SevenNet-l3i5+D3(BJ) (machine-learned potential) gives a two-dimensional (2D) nanosheet of ZrNBr (zirconium nitride bromide) (biaxial in-plane strain ε = -2%) a lowest optical phonon frequency at Γ (imaginary shown as negative) of 30.81 cm⁻¹.

PET-OMat-S (machine-learned potential) predicts that HgZnS2 (P3m1, No. 156) has a stiffness matrix element C44 of 21.23 GPa, a VRH Poisson's ratio of 0.324, a longitudinal wave speed cL in a polycrystal of 3.873 km/s, a polycrystalline transverse sound velocity of 1.977 km/s and a Debye temperature derived from elastic moduli of 230.5 K.

DFT-PBEsol predicts that BaSrHfZrO6 (R-3m, No. 166) (uniaxial [1-100] strain of -2%) has a cell volume per atom of 14.1 Å³/atom.

DFT-PBEsol predicts that Pd2Ge (P63/mmc) (at 5 GPa) has a cell volume per atom of 14.3 Å³/atom.

DFT-PBEsol gives FeCo4Ni3 (P-4m2, No. 115) (remark: doubtful) a formation energy of 0.10 eV per atom.

DFT-r2SCAN gives MnBiS3 (C2/m) a magnetization M of 0.00 μ_B/atom.

SevenNet-l3i5 (machine-learned potential) gives AgO2 (Cmcm) (remark: doubtful: it includes the strain energy of another functional's geometry) a formation energy of 0.47 eV per atom.

PW91 predicts that AlW (Cmmm, No. 65) has a density of states N(E) averaged over approximately EF ± 0.2 eV of 0.478 states/eV per atom and an average vF of 7.123 10⁵ m/s.

DFT-PBE gives Ta3Hf2ZrSb2 (Pm) a volumetric mass density of 12.74 g/cm³, an avg. NN distance rNN of 2.782 Å, a lattice constant a of 5.427 Å, a lattice parameter b of 5.431 Å, a cell parameter along the c axis of 5.461 Å and an angle between the a and c axes of the conventional cell of 91.73 degrees.

MACE-MPA-0 (machine-learned potential) predicts that MgSc2C2 (P-6m2, No. 187) (+1% equibiaxial strain in (0001)) has an E_strained − E_unstrained of 2.052 meV atom⁻¹ and an average in-plane stress (tensile positive) of 2.160 GPa.

DFT-PBE gives MgFeO2 (R-3m, No. 166) a cell volume per atom of 9.8 Å³/atom.

WC predicts that wurtzite aluminum monophosphide (-2.4% equibiaxial strain in (11-20)) has an average electron effective mass of 0.32 m_e.

HSE03 predicts that Ge3Si (R-3m) (+4.5% shear strain between [11-20] and [1-100]) has a theoretical Eg^dir of 0.636 eV.

DFT-PBEsol predicts that Ba3HfZr2O9 (P4/mmm) has a theoretical electronic band gap of 3.15 eV.

PW91 predicts that PbTiO3 (Pm-3m) (on the lattice of PbHfO3) has a theoretical electronic band gap of 1.60 eV.

rev-vdW-DF2 predicts that Ge2Fe2O5 (P-3m1, No. 164) has a volumetric mass density of 5.140 g/cm³, an avg. NN distance rNN of 1.992 Å, a lattice constant a of 3.225 Å, a cell parameter along the c axis of 12.09 Å and a Fe-site bond length averaged over the 6 nearest neighbours of 2.384 Å.

DFT-PBEsol predicts that NbTaMo2 (Fm-3m, No. 225) (at the lattice parameters of NbWMo2) has an avg. NN distance rNN of 2.740 Å and a Ta-site bond length averaged over the 8 nearest neighbours of 2.740 Å.

DFT-PBE predicts that GaAl2AsSb2 (P3m1, No. 156) (remark: without LO-TO splitting) has a highest Γ-point phonon frequency of 340 cm⁻¹.

DFT-PBE predicts that Hf5TaN6 (Amm2) (-1.6% biaxial strain in the (001) plane) has a theoretical electronic band gap of 0.00 eV.

GLLB-SC predicts that Se5S (P1, No. 1) has a theoretical Eg^dir of 1.991 eV.

PET-OMAD-S+D3(BJ) (machine-learned potential) gives InN (indium mononitride) (F-43m, No. 216) (-1.5% equibiaxial strain in (001)) a lowest optical phonon frequency at Γ (imaginary shown as negative) of 470.5 cm⁻¹.

SevenNet-l3i5 (machine-learned potential) gives Mo3RuNi2Si3 (P3m1) (+1% biaxial strain in the (0001) plane) a cell volume per atom of 15.0 Å³/atom.

DFT (LDA) gives L11 PtCu (R-3m, No. 166) an average vF of 7.495 10⁵ m/s.

DFT-PBEsol predicts that Y2ZrO5 (C2/c, No. 15) has an average electron effective mass of 2.42 m_e.